crystal, symmetry, case, functional, remark, result
CsLaP4O12, P21, -, r²SCAN, without LO-TO splitting, highest optical phonon frequency at Γ 1335 cm^-1
ordered GeSe0.875S0.125, "P-1, No. 2", at 600 K, r²SCAN+rVV10, -, grain-interior phonon thermal conductivity parallel to a at 100 nm grain size 2.4 W/mK; b-axis lattice thermal conductivity of a single 100 nm grain 2.4 W/mK; intragrain lattice thermal conductivity along c for a grain size of 100 nm 0.81 W/mK